Computed values

amorphous Si₃N₄ slab with 4.3 F/nm² and 4.3 NH/nm² on its surface, surface N atom (bonded to H and 2 Si, and to Al of the adsorbate; 0.8 Å below the adsorbate-free surface's top heavy atom) beside intact adsorbed AlMe3, surface coverage 0.86 nm⁻² | r²SCAN+rVV10 (remark: one small patch, and a learned potential made the glass; the surface is metastable, as it has a lower form) | bond distance R(N–H): 1.02 Å | minimum N–Si bond length: 1.78 Å | longest N–Si bond: 1.80 Å | N(surface)-Al(adsorbate) bond distance: 2.09 Å
bare Mo(110) slab, surface Mo atom (bonded to 10 Mo, and to N of the adsorbate; 0.2 Å above the adsorbate-free surface's top heavy atom) beside intact adsorbed Mo(NMe2)4, surface coverage 0.89 nm⁻² | r²SCAN on r²SCAN+rVV10 geometries (remark: partly dissociated, with a bond stretched by over 18%) | Bader charge on Mo in the ground state: 0.34 e | final-state Bader charge of Mo, including the core-hole charge: -0.12 e
hexagonal niobium boride NbB₂ (P6/mmm), Al diffusion by exchange with a vacancy, Nb-site substitutional–vacancy pair, vacancy also on the Nb site | PBEsol on r²SCAN geometries (remark: not checked against measurements; activation energies built on it missed their lab check) | migration barrier within the (001) plane: 5.51 eV | upper bound on the 3D migration barrier: 8.41 eV | E_saddle,max (solute hops) − E_min (solute–vacancy pair): 1.44 eV
Co_Ni substitutional defect at the Σ7 (321)[1̄11] symmetric tilt GB in NiAl (CsCl type), solute concentration at the boundary of 1 atom/0.92 nm² | PBEsol (remark: not checked against measurements) | segregation energy at the most stable site, relative to a substitutional site in bulk NiAl (negative = favorable segregation): -0.08 eV
a-InGaZnO₄ with 6.9 OH/nm², reaction O-SiH2I* + H2O → O-SiH2(OH)* + HI (co-reactant's ligand exchange; following O-H* + SiH2I2 → O-SiH2I* + HI; the grafted Si is bonded to one O of the surface), surface cell area 1.16 nm² | transition-state theory on RPBE//r²SCAN+rVV10 (remark: r2SCAN+rVV10 missed its lab check on barriers; a higher saddle may lie on the way; a lower path may exist; one patch of a glass that a learned potential made; this method's largest rise lies between other states) | log10 k (s⁻¹) for barrier crossing starting from an intermediate, 100 °C: 6.0 | log10 k (s⁻¹) for barrier crossing starting from an intermediate, 200 °C: 7.5 | log10 k (s⁻¹) for barrier crossing starting from an intermediate, 300 °C: 8.6
corundum (Al₂O₃), complex of C incorporated on the O sublattice and Ge incorporated on the Al sublattice, charge 0, spin 1/2, about C1 symmetry, nucleus: O with 1 Ge at 1.89 Å and 3 Al at 1.89 to 1.97 Å, 2.92 Å from the atom with the most spin | r²SCAN on HSE06 geometries (remark: in a test radical the isotropic part was over 25% off the all-electron value) | a_iso(¹⁷O): -9.76 MHz | ¹⁷O anisotropic hfi parameter (A∥ − a)/2: -3.09 MHz
4H-SiC(0001) with 1 ML of OH atop the surface Si atoms, band of the bend of OH bonded to Si (7 modes per cell) at the reacting site before the step O-H* + Hf(NMe2)4 → O-Hf(NMe2)3* + HNMe2, 1.0 nm² supercell | PBEsol (remark: not checked against measurements; an idealized termination) | out-of-plane IR intensity per cell: 210 km/mol
tetragonal molybdenum nitride Mo₂N (I4₁/amd), unsupported 0.21-nm-thick nanosheet with (100) faces, made, conduction along [001] at 300 K, thickness of 1 atomic plane | PBEsol on rescaled r²SCAN geometries (remark: not checked against measurements) | ballistic conductance normalised to width: 2.67 G₀/nm | ballistic conductance per unit cross-sectional area: 0.980 ×10¹⁵ S/m² | area-normalized ballistic conductance relative to bulk: 1.10 | relative conductivity σ/σ_bulk (constant-τ approximation, same τ for both): 1.05 | ballistic conductance fraction max(G↑, G↓)/(G↑ + G↓): 50 %
Q³ α-cristobalite SiO₂(101) surface (4.9 SiOH nm⁻²), band of the torsion of OH bonded to Hf (one mode per cell) at the reacting site after the step O-HfI3* + H2O → O-HfI2(OH)* + HI (earlier: HfI4 binds at O-H and loses I as HI), 1.6 nm² supercell | rev-vdW-DF2 (remark: not checked against measurements; the product may have lower forms; less sure, as it couples to atoms that were held) | out-of-plane IR intensity per cell: 11 km/mol
a-La₂Si₂O₇, reaction Si-O + HF → Si-F + H-O of one molecule with one Si-O bond, at one 1.61 Å bond picked for a low transition state, with the attacked Si bonded to 4 O, and the leaving O to 1 Si and 2 La at angles of 121° and 125° to the bond, at the transition state | r²SCAN+rVV10 (remark: a learned potential made the glass; other bonds change too; the attacked bond doesn't fully break) | net charge on the attacked Si by Bader partitioning: 3.21 e | Bader effective charge of the departing O atom: -1.53 e | net Bader charge on the reacting molecule's F: -0.81 e | transferred-H Bader charge: 0.69 e
solid Ce2(OtBu)8, molecular crystal, space group P21/c, 2 formula units per primitive cell | rev-vdW-DF2 | mean bond length ⟨d(Ce–O)⟩: 2.221 Å | ⟨d(Ce–Ce)⟩ for bridged pairs: 3.845 Å | closest intermolecular H···H contact: 2.28 Å | minimum intermolecular C–H distance: 2.87 Å | closest intermolecular C···C contact: 3.62 Å
rutile SnO2 (P42/mnm), Ga on Sn's site next to Ga on Sn's site, in its lowest form at each charge | HSE06 (remark: the supercell may bias an open shell's anisotropy; not checked against measurements) | dE_f/dε_∥ ((001) biaxial strain, tension positive, charge state -1, EF = E_VBM): 60 meV/% | rate of change of formation energy with axial tensile strain, stress applied along [100] only, charge -1, electron chemical potential at the valence band maximum: 13 meV/%
gaseous C2F4, name: tetrafluoroethylene | binary-encounter-Bethe (BEB) theory on G0W0 levels//ωB97X-D3(BJ) (remark: not checked against measurements) | total electron impact ionisation cross-section at 12 eV: 0.109 Å² | total electron impact ionisation cross-section at 15 eV: 0.330 Å² | total electron impact ionisation cross-section at 20 eV: 1.07 Å² | total electron impact ionisation cross-section at 30 eV: 3.33 Å² | total electron impact ionisation cross-section at 50 eV: 6.00 Å² | total electron impact ionisation cross-section at 70 eV: 7.18 Å²
a single Ti adatom on Cu(100) under 3% of biaxial compression | PBEsol (remark: the same calculation in r2SCAN+rVV10 missed its lab check on metal adatoms) | atomic adsorption energy with respect to the isolated atom (negative means binding): -4.117 eV
wurtzite CdSe (P63mc), I on Se's site | HSE06 + a hydrogenic model with r²SCAN's band mass (remark: spin-orbit coupling matters here, and is left out; this method missed its lab check) | trap level Et − Ev (0/1+): 1.57 eV | trap depth Ec − Et (0/1+): 0.02 eV
C (Fd-3m), Al on C's site next to N on C's site, charge +1, spin 1/2, about Cs symmetry, nucleus: C with 4 C at 1.53 to 1.54 Å, 2.37 Å from the atom with the most spin, mean of 2 alike | PBEsol on HSE06 geometries (remark: probably depends on the cell's size) | isotropic ¹³C hyperfine coupling constant: 5.18 MHz | ¹³C anisotropic hyperfine parameter b (A∥ = a + 2b): 3.26 MHz | spin density integrated over the atom's Voronoi cell: 0.022 electrons
clean tetragonal W₂N(001) with the β-Mo₂N structure, ordered monolayer of the thiol C8H18S (R-SH → RS* + ½ H2, R = octyl), Γ = 5.46 molecules nm⁻², 1/cell | BEEF-vdW on rev-vdW-DF2 geometries (remark: this kind of calculation missed its lab check; such changes were mostly too negative) | work function change upon coating: -0.76 eV
the gas-phase protolysis B(CH3)3 + PH3 → CH3B(CH3)PH2 + CH4 | transition-state theory with Eckart tunneling on r²SCAN-D4//ωB97X-D3(BJ) (remark: the same calculation in ωB97M-V missed its lab check on rates) | log10 k_HPL at 100 °C (k in cm³/molecule/s): -28.0 | log10 k_HPL at 200 °C (k in cm³/molecule/s): -25.0 | log10 k_HPL at 300 °C (k in cm³/molecule/s): -23.0 | log10 k_HPL at 400 °C (k in cm³/molecule/s): -21.6
m-HfO₂, complex of C incorporated on the O sublattice and Sc incorporated on the Hf sublattice, charge +2, spin 1/2, on the O site with 3 Hf at a mean 2.08 Å, about C1 symmetry, nucleus: Hf with 6 O at 2.07 to 2.20 Å and 1 C at 2.29 Å, 2.29 Å from the atom with the most spin | DD-PBE0 on HSE06 geometries | spin density integrated over the atom's Voronoi cell: 0.099 electrons
HF₂⁻(aq) with NH₄⁺(aq) cleaving the Si-Si bond of SiF-Si at a corner of a ten-atom silicon cluster capped with H modelling a (111) surface, 1 M pre-complexed etchant, +3 explicit H2O, associative route | LC-ωPBE-D3(BJ)/SMD//B3LYP-D4 (remark: this method missed its lab check) | ΔG(separated reactants → reactant complex) at 25 °C: 24.1 kJ mol⁻¹ | ΔG‡(TS1) vs. separated reactants (Si–F formation + H transfer, 25 °C): 60.7 kJ mol⁻¹ | ΔG for forming the first intermediate, an adduct, from the separate reactants at 25 °C: 45.1 kJ mol⁻¹ | Gibbs energy of the 2nd intermediate with respect to the infinitely separated reactants at 25 °C (bond ruptured, new group attached to the centre): 98.4 kJ mol⁻¹ | relative free energy of TS3 (2 H transfers, 25 °C, isolated reactants = 0): 98.4 kJ mol⁻¹ | free energy of the product complex with respect to the isolated reactants at 25 °C: -63.3 kJ mol⁻¹
amorphous In-Ga-Zn-O (In:Ga:Zn = 3:1:2), O atom (bonded to 3 In and 1 Zn; to 4 In without the defect; 3.84 Å from the defect) at two interstitial H from a split H2 (charge 0; as one H on metal and a hydroxyl; the metals nearest to either H are Zn at 1.6 Å, Zn at 1.9 Å, Ga at 2.3 Å, Zn at 2.5 Å and In at 2.7 Å) | LAK on r²SCAN geometries (remark: such values missed their lab check; a learned potential made the glass; includes a lasting rearrangement of the glass) | C_Q(¹⁷O): 2.18 MHz
a-TiSi₂O₆, one NH3 molecule, at one cell's bottleneck, in a ring of 1 Ti, 7 Si and 8 O atoms, centred 1.71 Å from the nearest atom of the undisturbed glass, closest contact H to O 1.98 Å | r²SCAN on r²SCAN+rVV10 geometries (remark: not checked against measurements; a learned potential made the glass; a lower path may be missing) | energy barrier for permeation from the gas phase to the highest saddle point on the most favourable path through the glass: 0.93 eV | diffusion activation energy ED (maximum along the most favourable pathway through the glass, measured from the most stable site): 2.38 eV
P21/c ZrO₂ with 12.5% of the cations replaced by Ho, charge-balanced by O vacancies at 3.12% site concentration, no applied stress, one SQS realization with cell contents Zr₂₈Ho₄O₆₂ | LDA (remark: not checked against measurements) | ε∞ (mean): 5.12
reaction Zr(C2H5)CpCl2* → Zr(C2H4)CpCl2* + H* on Al-terminated D023-ZrAl3(110) | optB88-vdW//rev-vdW-DF2 (remark: this method puts whole depositions too far uphill; a bond is so stretched that an adsorbate may be little more than its pieces) | reaction energy relative to isolated adsorbed species, without coadsorbate interactions: -0.04 eV